First-principles data

GGA-PBEsol gives AlGa3BP5 [R3m] (-1.5% strain applied along the [11-20] axis) a theoretical minimum vertical band gap of 0.695 eV.

GGA-PBEsol gives Al2GaIn3Sb6 [Pmm2] a lattice parameter along the a axis of 4.473 Å, a b-axis lattice constant of 13.43 Å, a cell length c of 6.323 Å, a ρ_calc of 5.241 g/cm^3 and an average distance from each atom to its closest neighbor of 2.708 Å.